With r2SCAN meta-GGA, we obtain for MgMn5Se6 [C2/m] an energy above the convex hull of 39 meV per atom, a cohesive energy of 3.74 eV per atom and a calculated density of 5.33 g/cm^3.

Calculations on orthorhombic Y11Au4Al9 [Cmmm, #65] with r2SCAN meta-GGA yield a nearest-neighbour Y–Au distance of 2.89 Å, a d_NN(Al–Al) of 2.90 Å, a nearest-neighbour Au–Al distance of 2.96 Å and a nearest-neighbour Y–Al distance of 3.12 Å.

With r2SCAN meta-GGA, we obtain for tetragonal Zr2NbZn [P4/mmm, #123] an average Bader volume per Zr atom of 17.3 Å³, an average Bader volume per Nb atom of 22.5 Å³ and an average Bader volume per Zn atom of 20.5 Å³.

With r2SCAN meta-GGA, we obtain for cubic Rb4KMg3F12 [Im-3m, #229] a net magnetization of 0.038 T and an electron spin polarisation at ε_F of -99 %.

With r2SCAN meta-GGA, we obtain for orthorhombic BaMgTe2O7 [Ama2, #40] an electron occupation of the 5p subshell per barium atom of 5.9, a centre of gravity of the occupied Ba 5p states with respect to the top of the valence band of -10.23 eV, an electron occupation of the 5s subshell per tellurium atom of 1.0, a centre of gravity of the occupied Te 5s states with respect to the top of the valence band of -8.80 eV, an electron occupation of the 5p subshell per tellurium atom of 1.6 and a centre of gravity of the occupied Te 5p states with respect to the top of the valence band of -4.73 eV.

With r2SCAN meta-GGA, we obtain for Ti8Ni3Ag [P4/mmm] a plasma energy of 2.85 eV, an RMS Fermi velocity of 2.76 ×10⁵ m/s, a figure of merit ρ_0λ of 18.0 ×10⁻¹⁶ Ω m², a min. plasma freq. of 2.31 eV, a Drude plasma energy (maximum over directions) of 3.08 eV and a resistivity × MFP along the best axis of 15.3 ×10⁻¹⁶ Ω m².

Calculations on SrPd3Ag9 [C2/m] with r2SCAN meta-GGA yield a reflectance at a wavelength of 450 nm of 49 %, a reflectance at a wavelength of 550 nm of 56 %, a reflectance at a wavelength of 633 nm of 64 % and a reflectance at a wavelength of 650 nm of 66 %.

With r2SCAN meta-GGA, we obtain for cubic Ba2OsH6 [Fm-3m, #225] an E_f of -0.65 eV per atom.